First-principles data

When orthorhombic Y3MgO (Pmmm) is calculated with r2SCAN, the electron-phonon coupling constant λ is 0.412 and the electrons' mean free path at 300 K is 4.662 nm.
We ran PBEsol on cubic Al4TiY (F-43m) (constrained to the YScAl4 lattice) and found that its electron-phonon coupling constant λ is 0.128 and its electrons' mean free path at 300 K is 11.46 nm.